Calculated properties

Bis(ethylcyclopentadienyl)ruthenium adsorbed on a full inhibitor layer of aniline (bound by aniline → aniline*; 0.9 per nm²) on amorphous Al2O3 with 7.2 F per nm² (1.11 nm² cell, gas at 10 Pa) was studied in transition-state theory on ωB97M-V//r2SCAN+rVV10 (remark: not checked against measurements; one patch of a glass that a learned potential made; the slab has a lower form; with estimated vibrations), where its log10 of the equilibrium fractional coverage by the intact molecule at 250 °C, ignoring reactions equals -5.7. Within transition-state theory on ωB97M-V//r2SCAN+rVV10, (cyclopentadienyl)tris(dimethylamido)hafnium adsorbed on a full inhibitor layer of (dimethylamino)dimethyl(octyl)silane (bound by SiMe2(nOct)(NMe2) + H* → SiC10H23* + C2H7N; 2.8 per nm²), less one molecule per cell, on amorphous SiO2 with 4.1 OH/nm² (1.45 nm² periodic slab, gas held at 10 Pa) (remark: not checked against measurements; a better pose may have been missed; one patch of a glass that a learned potential made; the reference layer relaxed to a lower form; the slab has a lower form; with estimated vibrations) is found to have a log10 of the equilibrium fractional coverage by the intact molecule at 250 °C, ignoring reactions of -6.5. MoCl5 adsorbed on a full inhibitor layer of butanethiol (bound by BuSH → C4H9S* + ½ H2; 5.9 per nm²), less one molecule per cell, on bare Cu(100) (1.01 nm² cell, gas at 10 Pa) was studied in transition-state theory on rev-vdW-DF2//r2SCAN+rVV10 (remark: not checked against measurements; it binds more strongly between the inhibitors; the adsorbed precursor is ionized, so this holds only at about one per cell; the reference layer relaxed to a lower form; with estimated vibrations), where its log10 of the equilibrium fractional coverage by the intact molecule at 400 °C, ignoring reactions equals -2.5. Within transition-state theory on r2SCAN+rVV10, (cyclopentadienyl)tris(dimethylamido)hafnium adsorbed on a full inhibitor layer of 1,2,4-triazole (bound by triazole + OH* → C2H2N3* + H2O; 4.2 per nm²), less one molecule per cell, on amorphous HfO2 with 6.7 OH/nm² (1.19 nm² periodic slab, gas held at 10 Pa) (remark: not checked against measurements; one patch of a glass that a learned potential made; with estimated vibrations) is found to have a log10 of the equilibrium fractional coverage by the intact molecule at 250 °C, ignoring reactions of -6.5. Tetrakis(dimethylamido)hafnium adsorbed on a full inhibitor layer of aniline (bound by aniline → C6H6N* + ½ H2; 3.0 per nm²) on bare Rh(111) (0.99 nm² cell, gas at 10 Pa) was studied in transition-state theory on r2SCAN+rVV10 (remark: not checked against measurements; r2SCAN+rVV10's magnetism here may be an artefact; with estimated vibrations), where its log10 of the equilibrium fractional coverage by the intact molecule at 250 °C, ignoring reactions equals -5.3. Tricarbonyl(trimethylenemethane)ruthenium adsorbed on a full inhibitor layer of 1,3-dimethylimidazol-2-ylidene (bound by IMe → C5H7N2* + ½ H2; 3.4 per nm²) on bare TiN(100) (1.78 nm² cell, gas at 10 Pa) was studied in transition-state theory on optB88-vdW//r2SCAN+rVV10 (remark: not checked against measurements; its electronic state is in doubt; with estimated vibrations), where its log10 of the equilibrium fractional coverage by the intact molecule at 250 °C, ignoring reactions equals -6.0. Tetrakis(dimethylamido)hafnium adsorbed on a full inhibitor layer of (dimethylamino)dimethyl(octyl)silane (bound by SiMe2(nOct)(NMe2) → SiC11H26N* + CH3*; 1.3 per nm²) on bare W(110) (1.48 nm² cell, gas at 10 Pa) was studied in transition-state theory on rev-vdW-DF2//r2SCAN+rVV10 (remark: not checked against measurements; its electronic state is in doubt; with estimated vibrations), where its log10 of the equilibrium fractional coverage by the intact molecule at 250 °C, ignoring reactions equals -9.4. Within transition-state theory on HSE06-D3(BJ)//r2SCAN+rVV10, MoO2Cl2 adsorbed on a full inhibitor layer of octylphosphonic acid (bound by OctPO3H2 + NH2* → PC8H18O3* + NH3; 4.3 per nm²), less one molecule per cell, on a-Si3N4 slab terminated by NH2 (4.3 nm⁻²) and NH (4.3 nm⁻²) (1.16 nm² periodic slab, gas held at 10 Pa) (remark: not checked against measurements; one patch of a glass that a learned potential made; the reference layer relaxed to a lower form; the slab has a lower form; with estimated vibrations) is found to have a log10 of the equilibrium fractional coverage by the intact molecule at 400 °C, ignoring reactions of -8.8. Within transition-state theory on rev-vdW-DF2//r2SCAN+rVV10, methoxo(methyl)bis(methylcyclopentadienyl)hafnium adsorbed on clean (110) surface of NiAl (0.92 nm² periodic slab, gas held at 10 Pa) (remark: not checked against measurements) is found to have a log10 of the equilibrium fractional coverage by the intact molecule at 250 °C, ignoring reactions of -6.6. Within transition-state theory on r2SCAN+rVV10, tetrakis(dimethylamido)hafnium adsorbed on a full inhibitor layer of 1-hexene (bound by BuCHCH2 → C6H11* + ½ H2; 4.4 per nm²) on bare Ru(0001) slab (1.57 nm² periodic slab, gas held at 10 Pa) (remark: not checked against measurements; with estimated vibrations) is found to have a log10 of the equilibrium fractional coverage by the intact molecule at 250 °C, ignoring reactions of -9.1. H2 adsorbed on amorphous WO3 with 4.1 OH per nm² (a model of tungsten's native oxide), carrying the product of O-H* + RuCp2 → O-Ru(C5H5)* + CpH (1.46 nm² periodic slab, gas held at 10 Pa) was studied in transition-state theory on rev-vdW-DF2//r2SCAN+rVV10 (remark: not checked against measurements; one patch of a glass that a learned potential made; the precursor's own reaction is doubtful), where its log10 of the equilibrium fractional coverage by the intact molecule at 250 °C, ignoring reactions equals -7.0. TiCl4 adsorbed on a full inhibitor layer of acetylacetone (enol) (bound by Hacac + OH* → C5H7O2* + H2O; 2.0 per nm²) on amorphous TiO2 with 4.1 OH/nm² (1.46 nm² periodic slab, gas held at 10 Pa) was studied in transition-state theory on rev-vdW-DF2//r2SCAN+rVV10 (remark: not checked against measurements; one patch of a glass that a learned potential made; with estimated vibrations), where its log10 of the equilibrium fractional coverage by the intact molecule at 250 °C, ignoring reactions equals -4.5. Within transition-state theory on optB88-vdW//r2SCAN+rVV10, tricarbonyl(trimethylenemethane)ruthenium adsorbed on a full inhibitor layer of butanethiol (bound by BuSH + OH* → C4H9S* + H2O; 4.1 per nm²) on amorphous MoO3 with an OH density of 4.1 nm⁻², as a model of native Mo oxide (1.46 nm² periodic slab, gas held at 10 Pa) (remark: not checked against measurements; one patch of a glass that a learned potential made; with estimated vibrations) is found to have a log10 of the equilibrium fractional coverage by the intact molecule at 250 °C, ignoring reactions of -5.0. Within transition-state theory on rev-vdW-DF2//r2SCAN+rVV10, tricarbonyl(2,3-dimethylbutadiene)ruthenium adsorbed on wurtzite-phase ZnO(0001) hydroxylated to a coverage of 5.6 bridge-bonded OH per nm² (1.08 nm² periodic slab, gas held at 10 Pa) (remark: not checked against measurements; a lower, reacted state exists; the polar slab has an unscreened field) is found to have a log10 of the equilibrium fractional coverage by the intact molecule at 250 °C, ignoring reactions of -8.9. Tricarbonyl(trimethylenemethane)ruthenium adsorbed on a full inhibitor layer of (dimethylamino)trimethylsilane (bound by SiMe3(NMe2) + H* → SiC3H9* + C2H7N; 2.8 per nm²) on wz-CoO(0001) with 5.7 bridging OH nm⁻², as a model of the native oxide on cobalt (1.40 nm² periodic slab, gas held at 10 Pa) was studied in transition-state theory on rev-vdW-DF2//r2SCAN+rVV10 (remark: not checked against measurements; this method nearly closes the oxide's gap; with estimated vibrations), where its log10 of the equilibrium fractional coverage by the intact molecule at 250 °C, ignoring reactions equals -11.3. Within transition-state theory on r2SCAN+rVV10, HfCl4 adsorbed on a full inhibitor layer of aniline (bound by aniline → C6H6N* + H*; 1.7 per nm²), less one molecule per cell, on bare RuO2(110) (1.18 nm² cell, gas at 10 Pa) (remark: not checked against measurements; r2SCAN+rVV10's magnetism here may be an artefact; with estimated vibrations) is found to have a log10 of the equilibrium fractional coverage by the intact molecule at 250 °C, ignoring reactions of 0.0. Within transition-state theory on rev-vdW-DF2//r2SCAN+rVV10, MoO2Cl2 adsorbed on H-capped germanium (100)-(2×1) surface, one H on each atom of the dimers (1.28 nm² periodic slab, gas held at 10 Pa) (remark: not checked against measurements) is found to have a log10 of the equilibrium fractional coverage by the intact molecule at 250 °C, ignoring reactions of -9.6. Tricarbonyl(trimethylenemethane)ruthenium adsorbed on a full inhibitor layer of (dimethylamino)trimethylsilane (bound by SiMe3(NMe2) + H* → SiC3H9* + C2H7N; 3.3 per nm²), less one molecule per cell, on OH/H-terminated Si0.5Ge0.5(100) (Si-OH and Ge-H on every dimer, alternating from side to side along the row) (1.22 nm² periodic slab, gas held at 10 Pa) was studied in transition-state theory on HSE06-D3(BJ)//r2SCAN+rVV10 (remark: not checked against measurements; one random arrangement of the alloy; with estimated vibrations), where its log10 of the equilibrium fractional coverage by the intact molecule at 250 °C, ignoring reactions equals -8.8. Within transition-state theory on rev-vdW-DF2//r2SCAN+rVV10, (2,4-dimethylpentadienyl)(ethylcyclopentadienyl)ruthenium adsorbed on bare Co(0001) slab (0.84 nm² periodic slab, gas held at 10 Pa) (remark: this method missed its lab check on desorption; a lower, reacted state exists) is found to have a log10 of the equilibrium fractional coverage by the intact molecule at 250 °C, ignoring reactions of -4.3. Within transition-state theory on rev-vdW-DF2//r2SCAN+rVV10, tricarbonyl(trimethylenemethane)ruthenium adsorbed on bare WC(0001) with W termination (0.88 nm² periodic slab, gas held at 10 Pa) (remark: not checked against measurements; the adsorbed molecule has a nearly broken bond) is found to have a log10 of the equilibrium fractional coverage by the intact molecule at 250 °C, ignoring reactions of 0.0. MoCl5 adsorbed on O-precovered Mo(110) (θ = 0.5 ML, threefold hollows, 2×1 structure) (1.12 nm² periodic slab, gas held at 10 Pa) was studied in transition-state theory on rev-vdW-DF2//r2SCAN+rVV10 (remark: not checked against measurements; includes a rearrangement of the surface; the adsorbed molecule has a nearly broken bond), where its log10 of the equilibrium fractional coverage by the intact molecule at 250 °C, ignoring reactions equals 0.0. Within transition-state theory on ωB97M-V//r2SCAN+rVV10, (cyclopentadienyl)tris(dimethylamido)hafnium adsorbed on H-terminated 4H-SiC(0001) (one H per surface Si atom) (0.98 nm² periodic slab, gas held at 10 Pa) (remark: not checked against measurements; on the hexagonally stacked one of this polytype's two terraces) is found to have a log10 of the equilibrium fractional coverage by the intact molecule at 250 °C, ignoring reactions of -8.1. Tetrakis(dimethylamido)hafnium adsorbed on GaN(0001) with 75% of the surface Ga atoms bearing OH and 25% bearing H2O (1.05 nm² periodic slab, gas held at 10 Pa) was studied in transition-state theory on HSE06-D3(BJ)//r2SCAN+rVV10 (remark: not checked against measurements; a lower, reacted state exists; the polar slab has an unscreened field; the slab has a lower form), where its log10 of the equilibrium fractional coverage by the intact molecule at 250 °C, ignoring reactions equals -9.8. H2 adsorbed on Cu2O(100), 5.6 bridging OH per nm², as native-oxide model for Cu, with O-MoF5* from MoF6 + O-H* → O-MoF5* + HF (1.43 nm² periodic slab, gas held at 10 Pa) was studied in transition-state theory on HSE06-D3(BJ)//r2SCAN+rVV10 (remark: not checked against measurements; its electronic state is in doubt; the precursor's own reaction is doubtful), where its log10 of the equilibrium fractional coverage by the intact molecule at 250 °C, ignoring reactions equals -7.4.